DFT results

| Formula | Space group | System | Method | Result | lab value |
|---|---|---|---|---|---|
| Ti3In | - | (0001)-oriented film, ~7 Å thick, outermost In replaced by Ga | PBE | N(E) within ~0.2 eV of E_F 1.424 states/eV per atom; spin polarization near E_F 26.69 %; largest atomic spin magnetic moment 0.772 Bohr magnetons | - |
| WGeSi | Cmmm | - | PET-OMAD-S (machine-learned potential) | formation enthalpy -0.21 eV/atom | - |
| (110)-oriented zinc blende GaAs surface | F-43m, #216 | 22.4 Å thick | HSE06@PBE | calculated E_gap 1.12 eV | bulk GaAs (sphalerite, F-43m): band gap = 1.42 eV (298 K) |
| γ-NaAlO2 | - | - | r2SCAN | effective mass of electrons 0.44 m_0 | - |